| compound | symmetry | case | theory | remark | ionization energy [eV] |
|---|---|---|---|---|---|
| InGa3AsSb3(11-20) surface | R3m | 4.3 Å film | HSE06 | - | 5.33 |
| PbSnSe2(100) surface | P4/nmm | 8.7 Å film | r²SCAN | doubtful: this method may have relaxed the cell to another structure than the given one | 4.79 |
| TiMoVO6(100) surface | P4_2nm | 7.0 Å film | r²SCAN | - | 5.89 |
| strontium hydride iodide | P4/nmm | two-dimensional structure, 2 layers | rev-vdW-DF2 | - | 6.36 |
| YbH2O2Cl(010) surface | P2_1/m | 7.0 Å film | r²SCAN | 4f levels left out | 7.46 |
| sodium alanate(101) surface | I4_1/a | 9.0 Å film | LDA | - | 5.73 |
| Ga4Se3S | C2/m | sheet, 2 layers | r2SCAN-L | - | 5.70 |
| Ga2AlBAs4 | Cm | (010) surface, 3.8 Å film | HSE06 | - | 5.84 |
| BeZnTe2 | P3m1 | (11-20) surface, 8.2 Å film | GGA-PBEsol | - | 5.40 |
| Mg2Cd2HgS5(010) surface | Cm | 4.1 Å film | rSCAN | - | 6.47 |
| SrYSe2F | P4/nmm | (101) surface, 7.8 Å film | HSE06 | - | 4.61 |
| CaC4O4 | I41/amd | (110) surface, 7.3 Å film | TASK | - | 7.25 |
| CdHg2Se2Te(110) surface | Cmc2_1 | 19.8 Å film | r2SCAN+D3(BJ)-ATM | - | 5.44 |
| RbAgHgSe2(010) surface | C2/m | 8.8 Å film | r2SCAN+D4 | - | 4.42 |
| InGa2AlS6 | C2/c | (001) surface, 9.3 Å film | SCAN+rVV10 | - | 6.77 |
| Pb4SnS5(110) surface | C2/m | 7.8 Å film | r²SCAN | - | 4.99 |
| Ga3NPAs(100) surface | Imm2 | 5.5 Å film | r²SCAN | - | 4.88 |
| CaCuAs(110) surface | I4_1md | 5.8 Å film | HSE06 | - | 4.24 |
| Rb2CaSn2Se4 | C2/m | (010) surface, 8.3 Å film | GGA-PBEsol | - | 4.29 |
| Pb2HgS3 | C2/m | (100) surface, 6.0 Å film | LDA | - | 4.74 |
| SrCuBi(11-20) surface | P6_3/mmc | 4.6 Å film | HSE12 | - | 4.16 |
| boron monoselenide | Fmm2 | two-dimensional structure, 4 layers | v2-sregTM | - | 5.39 |
| BaMgS2(100) surface | Pnma | 14.3 Å film | PBEsol+D3(BJ) | - | 5.02 |
| Na3BrI2 | I4/mmm | (110) surface, 15.7 Å film | r²SCAN | - | 6.30 |